Computed values

## RuAl2 [Fddd], P substituting for Ru, 1 in 8
DFT (r2SCAN) results
calculated ε(lowest unoccupied) − ε(highest occupied): 0.000 eV

## Chevrel phase CeMo6Se8, neutral Mo antisite on the Se site (MoSe) (3-fold site), 30-atom cell
MS-PBEl results
remark: doubtful: the moment doesn't fit the electron count, so bands are partly filled on this k-mesh
calculated ε(lowest unoccupied) − ε(highest occupied): 0.000 eV

## tetragonal Ge7Si [P-4m2, #115], substitutional In impurity at the Ge site (InGe) (site 1 of 4), 1 in 28
GFN1-xTB (tight binding) results
calculated ε(lowest unoccupied) − ε(highest occupied): 0.000 eV

## hexagonal Sr7H12Br2 [P-6, #174], substitutional Se impurity at the Br site (SeBr) (23-fold site), 1 in 4
hybrid DFT (HSE06) results
calculated ε(lowest unoccupied) − ε(highest occupied): 0.000 eV

## monoclinic Al5P4Sb [Cm, #8], neutral interstitial P (P_i), 30-atom cell
SCAN results
calculated ε(lowest unoccupied) − ε(highest occupied): 0.000 eV

## rhombohedral RbZn4P3 [R-3m, #166], neutral vacancy on the P sublattice (VP) (4-fold site), 32-atom cell
DFT (PBEsol) results
remark: doubtful: the moment doesn't fit the electron count, so bands are partly filled on this k-mesh
calculated ε(lowest unoccupied) − ε(highest occupied): 0.000 eV

## orthorhombic In7N2PAs4 [Imm2, #44]
hybrid DFT (HSE06) results
calculated ε(lowest unoccupied) − ε(highest occupied): 0.047 eV

## Al6P5Sb [P3m1]
DFT-LDA results
calculated ε(lowest unoccupied) − ε(highest occupied): 0.000 eV

## triclinic Sn3Si5C2Ge6 [P1, #1], neutral vacancy on the Si sublattice (VSi) (site 1 of 5), 32-atom cell
hybrid DFT (HSE06) results
calculated ε(lowest unoccupied) − ε(highest occupied): 0.000 eV

## 2H-MoTe2 [P63/mmc], Ag substituting for Mo, 1 in 8
HISS results
calculated ε(lowest unoccupied) − ε(highest occupied): 0.000 eV

## rhombohedral Ga4AlAs4Sb [R3m, #160], neutral Al antisite on the Ga site (AlGa) (site 4 of 4), 30-atom cell
DFT (PBEsol) results
calculated ε(lowest unoccupied) − ε(highest occupied): 0.000 eV

## rock-salt YN [Fm-3m], F substituting for N, 12.5% F
DFT-LDA results
calculated ε(lowest unoccupied) − ε(highest occupied): 0.000 eV